Computed values

formula, space group, system, theory, v_F (Fermi-surface average) [×10⁵ m/s]
Li2Tl, Cmcm, "r2SCAN structure, axes a < c < b", GGA-PBEsol, 9.06